* (1 1 0)-oriented tetragonal CoNiSi4 surface [No. 141], slab thickness = 3.8 Å: DFT-LDA density of states within about 0.2 eV of the Fermi energy 0.501 states/eV per atom
* (1 1 0)-oriented tetragonal HfTaC2 surface [No. 123], slab thickness = 4.6 Å: DFT (PBE) density of states within about 0.2 eV of the Fermi energy 0.280 states/eV per atom
* (0001)-oriented hexagonal Cu3Sn surface [No. 194], slab thickness = 8.5 Å: r2SCAN meta-GGA density of states within about 0.2 eV of the Fermi energy 0.269 states/eV per atom
* AgGaO2 [I-42d]: DFT (PBEsol) (remark: doubtful) density of states within about 0.2 eV of the Fermi energy 0.039 states/eV per atom
* PdNi5, thin (100)-oriented layer, slab thickness ca. 8 Å, Miller indices {110} referred to the underlying cubic lattice: DFT (PBEsol) density of states within about 0.2 eV of the Fermi energy 1.712 states/eV per atom, spin polarisation near the Fermi level -82.37 %, maximum local spin moment 0.811 μB
* (11-20)-oriented rhombohedral CaGeSi surface [No. 160], slab thickness = 7.8 Å: PBE+D3(BJ) density of states within about 0.2 eV of the Fermi energy 0.356 states/eV per atom
* CoPtGeSi [Pmc21], (010) surface, 6.0 Å film: r2SCAN+rVV10 density of states within about 0.2 eV of the Fermi energy 0.534 states/eV per atom
* (1 1 1)-oriented Ir surface, slab thickness = 6.7 Å: DFT-LDA density of states within about 0.2 eV of the Fermi energy 1.355 states/eV per atom
* Fe3Sn, (0001) film, about 8 Å thick: r2SCAN meta-GGA density of states within about 0.2 eV of the Fermi energy 0.807 states/eV per atom, spin polarisation near the Fermi level -58.54 %, maximum local spin moment 2.813 μB
* FeCo2Pt [Pmmm]: DFT (PBE) density of states within about 0.2 eV of the Fermi energy 0.938 states/eV per atom, average band velocity magnitude at EF 3.049 10⁵ m/s, spin polarisation near the Fermi level -62.65 %, maximum local spin moment 2.671 μB
* orthorhombic PdTa2Se5 [No. 63], ultrathin sheet, 2-layer slab: r2SCAN+D3(BJ) density of states within about 0.2 eV of the Fermi energy 0.143 states/eV per atom
* PtCu [R-3m], (10-11) surface, 9.2 Å film: DFT-LDA density of states within about 0.2 eV of the Fermi energy 0.758 states/eV per atom